DFT results

According to DFT-PBEsol, a (101) film of Ca4PtAu (about 12 Å thick ({111} on the underlying cubic axes), with Sr for the outermost Ca) has a mean NN distance of 3.007 Å, a thickness d from the bottommost to the topmost atom of 10.82 Å and a first-neighbor distance from a substitutional site to the film's host atoms of 3.075 Å.

According to DFT (r2SCAN), an InPtSr(010) slab (space group Pnma) (9.1 Å thin film) has a mean NN distance of 2.848 Å, an extent of the slab's atomic coordinates along the surface normal of 6.954 Å and a separation of the closest pair of atoms of 2.710 Å.

At the DFT (r2SCAN) level, an AuKCl4(001) slab (space group P2_1/c) (6.0 Å thin film) shows a mean NN distance of 2.432 Å, an extent of the slab's atomic coordinates along the surface normal of 3.980 Å and a separation of the closest pair of atoms of 2.298 Å.

According to DFT (r2SCAN), the (001) surface of Ta10Nb (space group C2/m) (14.2 Å film) has a mean NN distance of 2.786 Å, an extent of the slab's atomic coordinates along the surface normal of 13.23 Å and a separation of the closest pair of atoms of 2.699 Å.